Task: estimate the PBE result for 6H-zinc sulfide.
Answer: formation energy -0.8 eV per atom
As measured, ZnS (cubic, F-43m) has a formation enthalpy of -205.2 kJ/mol (298 K).

Q: What does r²SCAN give for Ti2TaAlRu4 (P4/mmm)?
A: The formation energy is -0.8 eV per atom.